DFT results

Formula & Space group & Theory & Elastic constant (C11) [GPa] & Elastic constant (C12) [GPa] & Elastic constant (C13) [GPa] & Elastic constant (C33) [GPa] & Elastic constant (C44) [GPa] & Elastic constant (C66) [GPa] \\
\hline
CaRhGa & P4/nmm & r²SCAN & 125 & 47.9 & 32.9 & 76.8 & 29.8 & 58.9 \\